Calculated properties

Task: estimate the DFT-HSE06 result for Rb$_2$KAg$_3$Bi$_2$ (#166).
Answer: calculated energy gap 1.54 eV

Q: What does DFT-r2SCAN give for Ti2CuSi2 (C2/m)?
A: The average Bader charge of Ti is 1.31 e, the average Bader charge of Cu is -0.76 e and the average Bader charge of Si is -0.93 e.

Q: What does DFT-r2SCAN give for Pt<sub>3</sub>Ca<sub>2</sub>Sb (R-3m)?
A: The V<sub>zz</sub>(Ca) is -0.65 ×10²¹ V/m², the quadrupole asymmetry parameter for calcium is 0.00, the modulus of the calcium nuclear quadrupole coupling e²Qq/h is 0.645 MHz, the highest ν<sub>NQR</sub>(Ca) is 0.138 MHz, the V<sub>zz</sub>(Sb) is 10.8 ×10²¹ V/m² and the quadrupole asymmetry parameter for antimony is 0.00.

Q: What does r2SCAN+rVV10 give for MgIn<sub>2</sub>Se<sub>4</sub> (magnesium indium selenide) (I-42m)?
A: The basal-plane hole effective mass is 0.70 m₀ and the hole mass parallel to the c-axis is 1.0 m₀.